| Compound | Case | Theory | Remark | Result | observed |
|---|---|---|---|---|---|
| Al_In substitutional defect at the interface between TiN(001) and InP(001) | incorporated dose: 1.43x10^14 at/cm2 | HSE06 hybrid DFT | an idealized interface; the same calculation in r2SCAN failed its lab check on Si and Ge | energy relative to the main interface site (in place of In, in the interior of InP) 0.20 eV; energy relative to the main interface site (in place of In, in the fourth atomic layer of InP) 0.00 eV | - |
| single-layer HfSe$_2$ contacted by Ga(010) | - | r²SCAN+rVV10 | - | unrelaxed work of separation 0.631 J/m²; spacing 2.565 Å; work function of the contact 4.785 eV; change of vacuum level on adding the sheet 0.043 eV | - |
| film of Ir(001) on YF$_3$(111) | - | r²SCAN+rVV10 | - | spacing 2.14 Å | - |
| Cu(111) on ZrO2(001) (tetragonal zirconia structure) | - | r²SCAN+rVV10 with HSE06 band edges | - | electron barrier 1.13 eV | Cu on ZrO2: Schottky barrier for electrons 3.25 eV (ALD film on (100) Si, internal photoemission) |
| Co$_2$MnGa(110) deposited on tetragonal BaTiO$_3$(110) | - | r²SCAN+rVV10 with HSE06 band edges | this method failed a lab check: a barrier's change between two metals on one substrate | electron barrier 0.04 eV; hole barrier 3.25 eV | - |
| P42/nmc ZrO2(001) on I4/mmm Sr2TiO4(001) | - | r²SCAN+rVV10 | - | work of separation 0.93 J/m²; shortest distance across 1.92 Å; interface dipole 2.58 eV | - |
| monolayer arsenene on NbS2 | - | r²SCAN+rVV10 | - | unrelaxed work of separation 0.299 J/m²; spacing 3.218 Å; work function of the contact 6.268 eV; change of vacuum level on adding the sheet -0.818 eV | - |
| In(101) on HfO2(−111) (baddeleyite structure) | - | r²SCAN+rVV10 | this method failed a lab check: a work of adhesion's change between two substrates | work of separation 0.58 J/m²; work of adhesion (at most twice the metal's surface energy) 0.58 J/m²; contact angle 83 degrees | - |